Simulation summary

r2SCAN gives the asymmetric 61.9° grain boundary (1 -5 5)/(-7 -1 1) (Σ17) in fcc Cu a r_max of the interstitial voids (to the nearest nucleus) of 2.08 Å.

r2SCAN gives an O atom (bonded to 2 Ga and 1 Zn; 3.44 Å from the defect) at interstitial H (charge +1; as a hydroxyl; nearest metals Ga at 2.3 Å, Ga at 2.6 Å, In at 2.7 Å, Ga at 2.9 Å and Ga at 3.1 Å) in amorphous InGaZnO4 of low density (4.75 g/cm³) (remark: such values missed their lab check; a learned potential made the glass; includes a lasting rearrangement of the glass) a C_Q (e²qQ/h) of ¹⁷O of 4.79 MHz and a ηQ of 0.59.

transition-state theory on HSE06-D3(BJ)//r2SCAN+rVV10 predicts that the reaction Mo(CO)6 → Mo(CO)5* + CO at a full inhibitor layer of methanesulfonic acid (bound by MeSO3H + OH* → CH3SO3* + H2O; 3.6 per nm²), less one molecule per cell, on amorphous Al₂O₃ with 7.2 OH per 100 Å² of surface (10 Pa gas pressure, 1.11 nm² cell) (remark: not checked against measurements; from a constrained structure, not a true saddle; one patch of a glass that a learned potential made; the slab has a lower form; with estimated vibrations) has a log10 of the net turnover frequency in s⁻¹ at 150 °C, neglecting competing reactions of -13.1, a log10 of the net turnover frequency in s⁻¹ at 250 °C, neglecting competing reactions of -10.5 and a log10 of the net turnover frequency in s⁻¹ at 350 °C, neglecting competing reactions of -8.8.

CCSD(T)//ωB97X-D3(BJ) gives the gas-phase dissociative ionization e⁻ + PH(NHMe)2 → PH(NHMe)⁺ + NHMe + 2 e⁻ (remark: not checked against measurements) an Eth (thermochemical, 0 K) of 10.07 eV.

PBE0-D3(BJ)//ωB97X-D3(BJ) gives the gas-phase dissociation GaMe(NH3) → GaMe + NH3 (remark: not checked against measurements) an energy required to break the bond at T = 0 K of 0.33 eV.

ωB97M-V//ωB97X-D3(BJ) gives the gas-phase oxidative addition RhCl(CO)2 + N2H4 → Rh(NH2)2Cl(CO)2 (remark: spin-contaminated) an Eckart tunneling correction factor for the highest transition state at 100 °C of 1.3, an Eckart tunneling correction factor for the highest transition state at 200 °C of 1.2, an Eckart tunneling correction factor for the highest transition state at 300 °C of 1.1 and an Eckart tunneling correction factor for the highest transition state at 400 °C of 1.1.

transition-state theory on rev-vdW-DF2 on r2SCAN+rVV10 geometries predicts that one He atom on free-standing monolayer 1H-MoS2 with one Mo vacancy (remark: not checked against measurements; rough, by a factor of ten or more; no tunnelling) has a common logarithm of the passage rate in s⁻¹ through one opening from gas at 1 bar and 25 °C of -17.1 and a common logarithm of the passage rate in s⁻¹ through one opening from gas at 1 bar and 400 °C of -3.8.

LC-ωPBE-D3(BJ)/SMD//B3LYP-D4 gives Si(CH₃)₂(OH)–OSiH₃ + H₃O⁺(aq) (Si–O acid hydrolysis, low-k OSG cluster model) (3 extra explicit H2O, [etchant] = 1 M, associative pathway) (remark: this method missed its lab check; probably too high, as the hydronium must stay beside the bond) a Gibbs free energy of the reactant complex relative to the separated reactants at 25 °C of 32.4 kJ/mol, a free energy of TS1 (Si–O formation with H transfer) relative to the isolated reactants at 25 °C of 105.2 kJ/mol, a Gibbs free energy of the intermediate (adduct) relative to the separated reactants at 25 °C of 94.4 kJ/mol, a Gibbs free energy of TS2 (Si–O bond cleavage with H transfer) relative to the separated reactants at 25 °C of 104.4 kJ/mol and a G_rel of the product complex (25 °C, reference: infinitely separated reactants) of 50.2 kJ/mol.

HSE06 predicts that the Al_Zr defect in ordered Hf₀.₅Zr₀.₅O₂ [#7] (alloy with ordered site occupancies, energetically preferred defect structure taken separately for each charge) (remark: it may have changed its form; not checked against measurements) has a formation enthalpy change of the defect in charge state -1 with -2% equibiaxial strain in the (001) plane, Fermi energy at the valence-band edge of -180 meV.

PBEsol predicts that wurtzite-type GaN ((0001) film, biaxial in-plane strain of +2%) (remark: not checked against measurements) has a static dielectric constant perpendicular to c at fixed strain of 10.81 and a c-axis static dielectric constant, strain-clamped of 11.48.

DD-r2SCAN predicts that S on O's site in monoclinic HfO2 [P21/c] (in its lowest form at each charge) (remark: not checked against measurements) has a minimum eigenvalue of the elastic dipole tensor P(q = +2), electron chemical potential at the VBM (positive for a defect that expands the host) of 3.5 eV, an intermediate principal value of the force dipole tensor (elastic dipole, positive for dilation of the crystal) in the +2 charge state, EF at the valence band top of 11.0 eV and a largest eigenvalue of the defect force-dipole tensor at charge +2, with the Fermi level at the valence band edge (positive when the defect expands the lattice) of 19.1 eV.

r2SCAN predicts that an isolated 1.18 nm thick (001) slab of NbAs [#109] (8 atomic layers thick, inequivalent surfaces, Nb-terminated top covered by an ordered chlorine overlayer at 8.3 atoms nm⁻²) has a Cl height above the topmost atom of the film of 1.87 Å and a closest contact distance from adsorbed chlorine to any niobium atom of 2.55 Å.

r2SCAN gives an O atom (bonded to 2 In and 2 Zn; 3.90 Å from the defect) at an O vacancy holding two H (charge 0; as two H on metals; the missing O was bonded to 1 In and 3 Zn; nearest metals Zn at 2.1 Å, Zn at 2.1 Å, Zn at 2.3 Å, In at 2.3 Å and Zn at 3.2 Å) in amorphous In-Zn-O with In:Zn = 1:3 (remark: not checked against measurements; a learned potential made the glass; with the core hole its sign may differ) an initial-state O 1s core-level binding energy shift relative to the O average in the defect-free film of -0.05 eV and a defect-induced initial-state shift in the O 1s binding energy of the same atom of -0.04 eV.

rev-vdW-DF2//r2SCAN+rVV10 gives the reaction Al* + F* + H(Me2amd)(g) → Al(Me2amd)* + HF(g) (Me2amd = N,N'-dimethylacetamidinate) at the added Al atom (originally bonded to 5 F) on α-AlF₃(011̄2) with an added AlF₃ monomer (1.92 nm² slab cell) (remark: not checked against measurements; a state may be metastable) a reaction energy for uptake of the ligand of -0.02 eV.

transition-state theory on optB88-vdW//r2SCAN+rVV10 predicts that the reaction Mo(NMe2)4 → C8H23MoN4* + H* (by C-H scission, on the surface's metal atoms; Mo(NMe2)4 = tetrakis(dimethylamido)molybdenum) at a full inhibitor layer of aniline (bound by aniline → C6H6N* + ½ H2; 4.5 per nm²), less one molecule per cell, on clean (100)-oriented TiN surface (10 Pa gas pressure, 1.78 nm² cell) (remark: not checked against measurements; from a constrained structure, not a true saddle; other bonds change too; with estimated vibrations) has a log10 of the rate constant of the reverse reaction in s⁻¹ at 250 °C of 7.9.

r2SCAN on r2SCAN+rVV10 geometries predicts that a (112̄0) 180° domain wall decorated with an aluminum vacancy in wurtzite AlN (inversion domain boundary of armchair type, q = -3, areal defect density 1/(107 Å²)) (remark: not checked against measurements; uncorrected for its images' field, which can attract the wall) has a defect–domain-wall binding energy (positive = attractive) of 0.387 eV and an abs(ΔE) between the two domains of 0.000 eV.